At the DFT-r2SCAN level, the (100) surface of FeZn2 in P4/mmm shows a surface energy σ of 1.21 J/m2.
At the DFT-r2SCAN level, the (010) surface of Sc2Fe2RuAl in Cmcm shows a surface energy σ of 1.64 J/m2.
According to DFT-r2SCAN, Ca₄SiS₂ (130) in Cmcm, no. 63 has a surface energy σ of 0.55 J/m2.
According to DFT-r2SCAN, Pd₆SiSb (310) in Pmc2₁, no. 26 has a surface energy σ of 1.25 J/m2.
According to DFT-r2SCAN, the (110) surface of Ti8O15 in C2/m has a surface energy σ of 0.78 J/m2.
According to DFT-r2SCAN, the (010) surface of orthorhombic BeSiN2 in Pna21 has a surface energy σ of 2.56 J/m2.
According to DFT-r2SCAN, Cu₂Mg₃ (100) in P4₁32, no. 213 has a surface energy σ of 1.10 J/m2.
According to r²SCAN+rVV10, N₂O₇S₃F₆ (101̄) in P1, no. 1 has a surface energy σ of 0.11 J/m2.